Calculated properties

At the RPBE on rescaled r2SCAN geometries level, the bound O–vacancy pair, with the vacancy on the Nb site, in niobium(IV) carbide in Fm-3m, cubic (O next to 5 Nb, host C displaced off the lattice sites) (remark: not checked against measurements) shows an interstitial O–vacancy binding energy without zero-point correction (positive = attractive) of 3.77 eV and an E_b(O–vacancy) for interstitial O (positive = bound, incl. r²SCAN ZPE) of 3.76 eV.
At the r2SCAN+rVV10 on rescaled r2SCAN geometries level, the bound O–vacancy pair, with the vacancy on the V site, in vanadium disilicide in P6_222, hexagonal (O next to 3 Si) (remark: not checked against measurements) shows an interstitial O–vacancy binding energy without zero-point correction (positive = attractive) of 1.86 eV and an E_b(O–vacancy) for interstitial O (positive = bound, incl. r²SCAN ZPE) of 1.88 eV.